Simulation summary

r2SCAN predicts that an In atom (bonded to 6 O; 3.20 Å from the defect) at an O vacancy (charge +2; the missing O was bonded to 1 In and 2 Ga; nearest metals Ga at 1.8 Å, In at 2.3 Å, Ga at 2.7 Å, Ga at 2.8 Å and In at 3.2 Å) in In-Ga-O in the amorphous phase (In:Ga at. ratio 1:1) (remark: not checked against measurements; a learned potential made the glass; includes a lasting rearrangement of the glass; without the cell's charged background, about 0.2 eV higher per unit of positive charge; with the core hole its sign may differ) has an initial-state In 1s binding-energy shift (relative to its element's mean in the defect-free film) of -0.26 eV and an initial-state In 1s binding-energy shift (relative to the same atom without the defect) of -0.18 eV. ωB97M-V//ωB97X-D3(BJ) gives the gas-phase dissociation SnH2(NMe2)2 → SnH(NMe2)2 + H (remark: not checked against measurements) a bond dissociation energy at 0 K of 2.98 eV. LAK on r2SCAN geometries gives a Zn atom (bonded to 4 O and 1 H; to 4 O without the defect; 1.70 Å from the defect) at an O vacancy holding one H (charge +1; as H on metal; the missing O was bonded to 1 In and 2 Zn; nearest metals Zn at 1.8 Å, Zn at 1.9 Å, In at 2.8 Å, Zn at 2.8 Å and Zn at 3.3 Å) in amorphous InGaZnO_x (In/Ga/Zn molar ratio 1/1/2) (remark: such values missed their lab check; a learned potential made the glass) a quadrupole coupling C_Q of ⁶⁷Zn of 29.7 MHz. LDA on r2SCAN+rVV10 geometries predicts that the 7-cation-layer free-standing (0001) slab of hexagonal wurtzite GaN (P63mc) (bare surfaces) (remark: not checked against measurements; unsure, as the film's gap is nearly or fully closed in r2SCAN+rVV10; includes the effect of the field from its faces' net charge) has an excess energy per surface area (mean of both faces, relative to the crystal) of 3.244 J/m² and an energy relative to the bulk wurtzite (P63mc) phase of 508.0 meV per cation. r2SCAN+rVV10//rev-vdW-DF2 gives the acac-release step SiH3OC(CH3)(CHC(CH3)(O))* ⟶ acac* + SiH3* at the Co(0001) surface (acac: acetylacetonate) (remark: the same calculation in rev-vdW-DF2 missed its lab check; the path may rise further; it probably has a faster way to split; only an estimate, as no saddle converged; further bonds break past the saddle) an energy of the transition state relative to the gas-phase reactant of -0.96 eV. r2SCAN predicts that a Ga atom (neighbours O at 1.84, 1.85, 1.87 and 1.87 Å; nearest metal Ga at 2.89 Å; 4.46 Å from the defect) at an O vacancy (charge +1; the missing O was bonded to 3 Ga; nearest metals Ga at 1.9 Å, Ga at 2.3 Å, Zn at 2.8 Å, Ga at 3.0 Å and Zn at 3.4 Å) in Ga-Zn-O in the amorphous phase (Ga:Zn at. ratio 1:1) (remark: not checked against measurements; a learned potential made the glass; this method's Ga and In couplings were 30 to 70% too small in two measured radicals; the isotropic part lacks core polarization; this form is never the stable one in HSE06) has an isotropic ⁶⁹Ga hyperfine coupling of 66.2 MHz, a principal ⁶⁹Ga hyperfine value (smallest in size) of 63.9 MHz, a principal ⁶⁹Ga hyperfine value (middle in size) of 64.0 MHz and a principal ⁶⁹Ga hyperfine value (largest in size) of 70.8 MHz. PBEsol on rescaled r2SCAN geometries gives a freestanding 4.97 nm (0001) film of Os [P6_3/mmc] (23-layer slab at 300 K, current in the [1-100] direction) (remark: not checked against measurements) a ballistic conductance per width of 76.7 G₀/nm, a ballistic conductance per cross-sectional area of 1.20 ×10¹⁵ S/m², a ratio to the bulk's ballistic conductance per area of 1.06 and a ratio to the bulk's conductivity (at the same constant relaxation time) of 0.984. binary-encounter-Bethe (BEB) theory on Hartree-Fock orbitals with an ωB97M-V threshold predicts that gaseous SeF4 (name: selenium tetrafluoride) (remark: not checked against measurements) has an electron-impact ionization rate coefficient (Maxwellian electrons, kT = 2 eV) of 1.4e-17 m³/s, an electron-impact ionization rate coefficient (Maxwellian electrons, kT = 3 eV) of 2.2e-16 m³/s, an electron-impact ionization rate coefficient (Maxwellian electrons, kT = 5 eV) of 2.6e-15 m³/s and an electron-impact ionization rate coefficient (Maxwellian electrons, kT = 10 eV) of 2.3e-14 m³/s. HSE06 ΔSCF on r2SCAN+rVV10 geometries gives a surface Ti atom (bonded to 5 O, and to Cl of the adsorbate; 0.6 Å below the adsorbate-free surface's top heavy atom) beside the adsorbed product of the step MoO2Cl2 → MoO2Cl* + Cl* on bare anatase TiO2(101) (coverage 0.86 per nm²) (remark: its lab check passed, but had no case like this; the product may have lower forms; less sure for a transition metal in a compound) a core-level Ti 2p3/2 binding-energy shift (relative to the substrate's own line) of 0.05 eV. harmonic transition-state theory on r2SCAN+rVV10//rev-vdW-DF2 gives *CH3NH2 → *CH3NH + *H on Al3Ti(110) (Al-terminated) (remark: the same calculation in rev-vdW-DF2 missed its lab check on barriers) a log10 of the forward rate constant in s⁻¹ (200 °C) of 1.7, a log10 of the forward rate constant in s⁻¹ (300 °C) of 3.7, a log10 of the forward rate constant in s⁻¹ (400 °C) of 5.2, a log10 of the backward rate constant in s⁻¹ (300 °C, per site at unit coverages) of 0.6 and a log10 of the reaction probability per collision from the gas (300 °C) of -3.4. RPBE//rev-vdW-DF2 gives atomic Ni adsorbed on Al/Ni-terminated NiAl(110) precovered with 2.4 Ni(Cp) per nm² (1.64 nm² of surface per periodic cell) (remark: the same calculation in rev-vdW-DF2 missed its lab check on clean surfaces; the clean surface's cell may differ in width) a change in adsorption energy from the clean surface (positive if weaker) of -0.31 eV. PBE0-D4//rev-vdW-DF2 predicts that crystalline Co(acac)3 (molecular solid, P21/c, 4 f.u. per primitive cell) (remark: the same calculation in rev-vdW-DF2 missed its lab check on differences between like compounds) has a static sublimation energy (no vibrations) of 129.7 kJ/mol, a sublimation enthalpy at 298 K of 123.1 kJ/mol and a D4 dispersion part of the static sublimation energy of 136.5 kJ/mol. r2SCAN+rVV10 predicts that MeOH adsorbed on bare monoclinic WO3(001) (non-dissociative adsorption, θ = 0.92 nm⁻²) has a shortest bond from adsorbate O to surface W of 2.27 Å, a shortest hydrogen bond (O-H···O, from the adsorbate's H to the acceptor) of 1.85 Å, a largest change in C-O bond length on adsorption of 0.023 Å, a largest change in O-H bond length on adsorption of 0.017 Å and a largest change in C-H bond length on adsorption of -0.007 Å. rev-vdW-DF2//r2SCAN+rVV10 predicts that a neutral C atom on P's site in H-covered InP(001)-2×2 (one H on each dimer, 1.39 nm² cell) (remark: r2SCAN+rVV10 missed its lab check; a carrier lies partly on the slab's underside) has a segregation energy from the ninth atomic layer to the top atomic layer (a covered site) (negative if favourable) of -0.68 eV, a segregation energy from the ninth atomic layer to the top atomic layer (a threefold site next to one anion) (negative if favourable) of 0.00 eV, a segregation energy from the ninth atomic layer to the third atomic layer (negative if favourable) of -0.31 eV, a segregation energy from the ninth atomic layer to the fifth atomic layer (negative if favourable) of -0.10 eV and a segregation energy from the ninth atomic layer to the seventh atomic layer (negative if favourable) of -0.09 eV. r2SCAN predicts that a Mg–vacancy defect pair (Mg(Zn)–V(Ga)) in GaInO4Zn [P2/m] (Ga and Zn ordered in rows, charge -3, atom: O with 1 Ga at 1.86 Å, 1 Mg at 1.96 Å, 1 Zn at 1.96 Å and 1 In at 2.42 Å, 2.0 Å from the defect) has a Bader charge of O (ground state) of -1.37 e and a change in the Bader charge of O (from the perfect crystal) of -0.07 e. HSE06+D3(BJ) predicts that an O vacancy in the near-interface region of amorphous HfO2 on a single WSe2 layer (within amorphous HfO2 at 6.3 Å from interface 2, bonded neighbors of site: 3 Hf, EF − EV(monolayer WSe2) = 0, vs. molecular O2) (remark: one site in one model; not checked against measurements) has a formation energy (charge +1) of 5.47 eV and a formation energy (charge 0) of 6.81 eV. r2SCAN+rVV10 gives a shorted capacitor of polar (Pca21) ZrO2 (001) between Ru(0001) electrodes (8 cation planes thick, hcp Ru strained to fit the film, abrupt single-domain model, polarization counted from cubic fluorite, at the interface that the polarization points away from) (remark: not checked against measurements; the electrode is strained by up to 5.5%) an areal density of contacts from the film's O to the electrode's Ru of 12.5 per nm², a shortest length of contacts from the film's O to the electrode's Ru of 2.00 Å, a mean length of contacts from the film's O to the electrode's Ru of 2.13 Å, an areal density of contacts from the film's Zr to the electrode's Ru of 23.8 per nm², a shortest length of contacts from the film's Zr to the electrode's Ru of 3.07 Å and a mean length of contacts from the film's Zr to the electrode's Ru of 3.50 Å. HSE06 on r2SCAN geometries predicts that an O atom (bonded to 3 In and 1 Zn; 3.36 Å from the defect) at interstitial H (charge -1; as H on metal; nearest metals In at 1.8 Å, In at 2.3 Å, In at 2.4 Å, Zn at 2.7 Å and In at 3.4 Å) in amorphous In-Ga-Zn oxide (In:Ga:Zn = 5:1:3) (remark: such values missed their lab check; a learned potential made the glass; usually not the lowest form at this charge; includes a lasting rearrangement of the glass) has a quadrupole coupling C_Q of ¹⁷O of 2.79 MHz. r2SCAN-D4//PBE0-D3(BJ) gives the gas-phase reaction Pb(NH2)2 → Pb(NH2) + NH2 (remark: not checked against measurements) a bond dissociation enthalpy at 298 K of 243.3 kJ/mol. harmonic transition-state theory on RPBE//rev-vdW-DF2 gives RhCl(CO)2(ads) → Rh(CO)2(ads) + Cl(ads) on Rh(111) at a CO precoverage of 7.9 nm⁻² (1.01 nm² of surface per periodic cell) (remark: an adsorbed state may be short-lived; the barrier may be too high, as the path starts above the reactants' lowest state; the layer rearranges into a higher form than its reference, and a lower one may exist; may be too fast, as any rise to the separated fragments isn't counted) a log10 of the forward rate constant in s⁻¹ (200 °C) of 11.3, a log10 of the forward rate constant in s⁻¹ (300 °C) of 11.7 and a log10 of the forward rate constant in s⁻¹ (400 °C) of 11.9. ωB97M-V//ωB97X-D3(BJ) gives the gas-phase dissociation AlMe(nPr) → AlMe + nPr (remark: not checked against measurements) a bond dissociation energy at 0 K of 1.53 eV. ωB97X-D3(BJ) gives gaseous Zr(tBu)Cl3⁻ (doublet, anion of: (tert-butyl)trichlorozirconium) a Hirshfeld spin population on each Cl atom of 0.04. r2SCAN+rVV10 gives planar-constrained hexagonal h-AlN with 25% of the cations replaced by Mg and 12.5% by Ta (epitaxially strained to the (0001) plane of the wurtzite phase at +1% biaxial strain, single Al30Mg12Ta6N48 SQS) an effective coordination number of N of 3.9 and a mean bond length of N of 1.913 Å. BEEF-vdW on rev-vdW-DF2 geometries gives an ordered monolayer of the phosphonic acid C18H39O3P (R-PO(OH)2 → RPO3* + H2, R = octadecyl) on bare Cu(100) (3.94 molecules per nm², 1 per cell) (remark: this kind of calculation missed its lab check; such changes were mostly too negative) a change in work function on coating of 0.17 eV. r2SCAN+rVV10 gives the etch step (*O)2SiF2 + CF4(g) → (*O)SiF3 + *OCF3 (CF4 breaking the Si-O back bond) on α-quartz SiO2(0001) slab at a geminal hydroxyl coverage of 9.7 OH/nm² (computational cell spanning 1.44 nm² in the surface plane) a length of the new Si-F bond in the product of 1.58 Å and a length of the new O-C bond in the product of 1.32 Å. r2SCAN + T-matrix and Boltzmann transport predicts that the Fe interstitial (Fe(i)) in 3C-CSi (defect conc. 1E20/cm³, zero charge, 2 unpaired e⁻) (remark: this method missed its lab check; leaves out scattering by the defect's spin or reorientation; may not be converged in the phonon mesh) has a lattice thermal conductivity at 300 K (free paths limited by boundaries to 20 nm) of 27.1 W/(m K), a lattice thermal conductivity at 300 K (free paths limited by boundaries to 100 nm) of 53.8 W/(m K) and a lattice thermal conductivity at 300 K (free paths limited by boundaries to 1000 nm) of 83.9 W/(m K). r2SCAN+rVV10 gives initially bare Al(111), after adsorbing 4.8 O per nm² (0.83 nm² cell) a number of broken back bonds in the cell of 0.0. PBE0-D3(BJ)/SMD//B3LYP-D4 gives Ge-Ge bond cleavage by F⁻ in the germanium cluster model GeH(GeH3)2-GeH3 in water (direct reaction in 1 M etchant without forming an adduct, 3 extra explicit solvent waters) (remark: this method missed its lab check; ωB97M-V's barriers for Ge and SiGe are far above those from measured etch rates) a Gibbs energy barrier at 25 °C (largest rise from the reactants or any minimum reached first) of 165.8 kJ/mol and a log10 of the Eyring rate per bond in s⁻¹ (25 °C, 1 mol/L of etchant) of -16.3. r2SCAN gives the interface between fcc Cu(111) and hcp Ru(0001) (most stable of 3 small samples, stacked bottom to top, 13:12 surface unit cells, max. strain 1.4%, 16° twist between close-packed directions, the two interfacial planes randomly intermixed (~25% of atoms exchanged)) (remark: the mixing is imposed, and needn't be stable) a shortest Cu-Ru distance (between the lower Cu and the upper Ru) of 2.47 Å. optB88-vdW//r2SCAN+rVV10 gives the reaction [C5HF6O2]* + MoO2Cl2 → Cl* + [C5HF6O2]MoO2Cl at a full inhibitor layer of hexafluoroacetylacetone (enol) (bound by Hhfac + OH* → C5HO2F6* + H2O; 2.7 per nm²), less one molecule per cell, on a-Al2O3 with an OH site density of 7.2 sites/nm² (cell footprint 1.11 nm²) (remark: not checked against measurements; from a constrained structure, not a true saddle; one patch of a glass that a learned potential made; the constraint may raise the top; the products lie above the transition state; the slab has a lower form) a transition-state energy (relative to the separated reactants) of 0.64 eV. rev-vdW-DF2 gives atomic Br adsorbed on Si-terminated C54-TiSi2(111) (remark: this method missed its lab check on binding energies) a harmonic free energy of adsorption at 10 Pa (200 °C) of -1.90 eV, a harmonic free energy of adsorption at 10 Pa (300 °C) of -1.69 eV and a harmonic free energy of adsorption at 10 Pa (400 °C) of -1.50 eV. HSE06 gives Ga-site Ta (Ta(Ga)) in β-Ga2O3 [C2/m] (4i site, CN = 6 (O), mean d = 2.00 Å) (remark: a lower state may be missing) a zero phonon line (hole capture at charge +1) of 3.83 eV, a relaxation energy (hole capture at charge +1) of 1.03 eV, a mean phonon energy (hole capture at charge +1) of 74 meV, a lower bound on the Huang Rhys factor (hole capture at charge +1) of 14.0, a classical barrier to nonradiative capture (hole capture at charge +1) of 1.90 eV and an emission peak if radiative (hole capture at charge +1) of 2.80 eV.